{"compound": "overall reaction NbF5(g) + (13/2) SiH2I2(g) = NbSi2(s) + (5/4) SiF4(g) + (13/4) SiI4(g) + (13/2) H2(g)", "method": "CCSD(T) with measured sublimation enthalpies and rev-vdW-DF2's formation energy of the solid", "reaction enthalpy at 298 K [eV]": -5.31}
{"compound": "reaction Ir(CH2CHCH2)(CO)3(g) + Al(C2H5)3(g) → IrAl(s) + 5/6 CH3CHCH2(g) + 13/4 C2H4(g) + 3 CO(g) + H2(g)", "method": "CCSD(T) with measured sublimation enthalpies and rev-vdW-DF2's formation energy of the solid", "reaction enthalpy at 298 K [eV]": 1.29}
{"compound": "the reaction Ru(CH3)Cp(CO)2(g) + chd(g) → Ru(s) + C6H6(g) + CpH(g) + 2 CO(g) + CH4(g)", "system": "chd: 1,3-cyclohexadiene", "method": "ωB97M-V with measured sublimation enthalpies", "remark": "this method missed its lab check", "reaction enthalpy at 298 K [eV]": -0.33}
{"compound": "reaction 3 MoCl4(g) + SiHCl3(g) + 7 H2(g) → Mo3Si(s) + 15 HCl(g)", "method": "ωB97M-V with measured sublimation enthalpies and rev-vdW-DF2's formation energy of the solid", "remark": "this method missed its lab check", "reaction enthalpy at 298 K [eV]": -0.71}
{"compound": "the reaction MoHCp(CO)3(g) + 1/2 (CH3)2NNH2(g) → Mo(s) + CpH(g) + 1/4 CH2CHCCH(g) + 1/2 CH3NCH2(g) + 3/2 CO2(g) + 1/2 HCN(g)", "method": "CCSD(T) with measured sublimation enthalpies", "reaction enthalpy at 298 K [eV]": 0.19}
{"compound": "reaction MoOCl4(g) + 2 Si2Cl6(g) + 5 H2(g) → MoSi2(s) + SiCl4(g) + SiCl3OH(g) + 9 HCl(g)", "method": "ωB97M(2) with measured sublimation enthalpies and rev-vdW-DF2's formation energy of the solid", "remark": "the same calculation in ωB97M-V missed its lab check", "reaction enthalpy at 298 K [eV]": 0.45}
{"compound": "reaction IrCp(CO)2(g) + 1/2 HCHO(g) → Ir(s) + CpH(g) + 5/2 CO(g)", "method": "CCSD(T) with measured sublimation enthalpies", "reaction enthalpy at 298 K [eV]": 0.95}
{"compound": "reaction WOF4(g) + 5 SiH4(g) → WSi2(s) + 2 SiF2(g) + SiO(g) + 10 H2(g)", "method": "ωB97M-V with measured sublimation enthalpies and rev-vdW-DF2's formation energy of the solid", "remark": "this method missed its lab check", "reaction enthalpy at 298 K [eV]": -1.17}
{"compound": "reaction 10 Al(CH3)2Cl(g) + TiF4(g) + 7/2 H2(g) → TiAl(s) + 4 Al(CH3)2F(g) + 5 Al(CH3)Cl2(g) + 7 CH4(g)", "method": "CCSD(T) with measured sublimation enthalpies and rev-vdW-DF2's formation energy of the solid", "reaction enthalpy at 298 K [eV]": -4.88}
{"compound": "reaction 2 Rh(CH2CHCH2)3(g) + 9 AlH3(N(CH3)3)(g) → Rh2Al9(s) + 9 N(CH3)3(g) + 9 C2H4(g) + 21/2 H2(g)", "method": "ωB97M(2) with measured sublimation enthalpies and rev-vdW-DF2's formation energy of the solid", "remark": "the same calculation in ωB97M-V missed its lab check", "reaction enthalpy at 298 K [eV]": -3.56}
{"compound": "reaction 3 Al(CH3)3(g) + TiI4(g) → Al3Ti(s) + 5/2 C2H6(g) + 4 CH3I(g)", "method": "ωB97M-V with measured sublimation enthalpies and rev-vdW-DF2's formation energy of the solid", "remark": "this method missed its lab check", "reaction enthalpy at 298 K [eV]": 1.00}
{"compound": "the reaction 3 RhCl(PF3)2(g) + 11/2 SiH4(g) → Rh3Si4(s) + 6 PF3(g) + 3/2 SiCl2(g) + 11 H2(g)", "method": "ωB97M-V with measured sublimation enthalpies and rev-vdW-DF2's formation energy of the solid", "remark": "this method missed its lab check", "reaction enthalpy at 298 K [eV]": -7.62}
{"compound": "reaction Zn(C2H5)2(g) + 1/2 [RhCl(CO)2]2(g) → Rh(s) + Zn(C2H5)Cl(g) + 1/2 C2H4(g) + 1/2 C2H6(g) + 2 CO(g)", "method": "CCSD(T) with measured sublimation enthalpies", "reaction enthalpy at 298 K [eV]": -0.09}
{"compound": "the reaction 1/2 [RhCl3]2(g) + 3 SiH3Cl(g) → RhSi(s) + 2 SiHCl3(g) + 7/2 H2(g)", "method": "ωB97M(2) with measured sublimation enthalpies and rev-vdW-DF2's formation energy of the solid", "remark": "the same calculation in ωB97M-V missed its lab check", "reaction enthalpy at 298 K [eV]": -6.61}
{"compound": "reaction Co(EtCp)2(g) + 5 H2(g) → Co(s) + 7 C2H4(g)", "method": "ωB97M(2) with measured sublimation enthalpies", "remark": "the same calculation in ωB97M-V missed its lab check", "reaction enthalpy at 298 K [eV]": 3.36}
{"compound": "reaction Ti(N(CH3)2)4(g) + 2 SiH2I2(g) → TiSi2(s) + 4 CH3NCH2(g) + 2 H2(g) + 4 HI(g)", "method": "CCSD(T) with measured sublimation enthalpies and rev-vdW-DF2's formation energy of the solid", "reaction enthalpy at 298 K [eV]": 6.28}
{"compound": "reaction 1/2 [Cu(iPr-amd)]2(g) + 25/6 [AlH(CH3)2]2(g) → CuAl2(s) + 1/3 Al(iPr-amd)(CH3)2(g) + 2/3 AlH2(iPr-amd)(g) + 16/3 Al(CH3)3(g) + 7/2 H2(g)", "system": "iPr-amd: N,N'-diisopropylacetamidinate", "method": "ωB97M(2) with measured sublimation enthalpies and rev-vdW-DF2's formation energy of the solid", "remark": "the same calculation in ωB97M-V missed its lab check", "reaction enthalpy at 298 K [eV]": 1.03}
{"compound": "reaction 6 Al(CH3CH(CH2)CH3)3(g) + Ru(CO)5(g) → RuAl6(s) + 9 CH3CH(CH3)CH3(g) + 9 CH3C(CH2)CH3(g) + 5 CO(g)", "method": "CCSD(T) with measured sublimation enthalpies and rev-vdW-DF2's formation energy of the solid", "reaction enthalpy at 298 K [eV]": -0.24}
{"compound": "reaction Rh(acac)3(g) + AlI3(g) + 12 H2(g) → RhAl(s) + 15/2 C2H4(g) + 6 H2O(g) + 3 HI(g)", "system": "acac: acetylacetonate", "method": "ωB97M(2) with measured sublimation enthalpies and rev-vdW-DF2's formation energy of the solid", "remark": "the same calculation in ωB97M-V missed its lab check", "reaction enthalpy at 298 K [eV]": 1.36}
{"compound": "reaction 2 Ni(tmeda)Cl2(g) + 7 Al(CH3)3(g) → Ni2Al3(s) + 4 Al(CH3)2Cl(g) + 2 tmeda(g) + 13 CH3(g)", "system": "tmeda: tetramethylethylenediamine", "method": "CCSD(T) with measured sublimation enthalpies and rev-vdW-DF2's formation energy of the solid", "reaction enthalpy at 298 K [eV]": 16.96}
{"compound": "reaction Ru(acac)2(CO)2(g) + 3/2 SiH3Cl(g) → RuSi(s) + 4/5 CH2CCCCH2(g) + 1/2 SiHCl3(g) + 2 CH3CHO(g) + 4 CO(g) + 17/5 H2(g)", "system": "acac: acetylacetonate", "method": "ωB97M(2) with measured sublimation enthalpies and rev-vdW-DF2's formation energy of the solid", "remark": "the same calculation in ωB97M-V missed its lab check", "reaction enthalpy at 298 K [eV]": 6.08}
{"compound": "reaction RuH2(PF3)4(g) + 1/2 [AlCl3]2(g) + 1/2 H2(g) → RuAl(s) + 4 PF3(g) + 3 HCl(g)", "method": "CCSD(T) with measured sublimation enthalpies and rev-vdW-DF2's formation energy of the solid", "reaction enthalpy at 298 K [eV]": 4.84}
{"compound": "reaction Ni(CH2CHCH2)Cp(g) + 2 SiH3N(CH3)2(g) → NiSi2(s) + CpH(g) + CH3CHCH2(g) + 2 HN(CH3)2(g) + H2(g)", "method": "CCSD(T) with measured sublimation enthalpies and rev-vdW-DF2's formation energy of the solid", "reaction enthalpy at 298 K [eV]": -1.40}
{"compound": "reaction Pt(CH3)3Cp(g) + 1/2 Si2H6(g) → PtSi(s) + CpH(g) + 3/2 C2H4(g) + 5/2 H2(g)", "method": "CCSD(T) with measured sublimation enthalpies and rev-vdW-DF2's formation energy of the solid", "reaction enthalpy at 298 K [eV]": -1.84}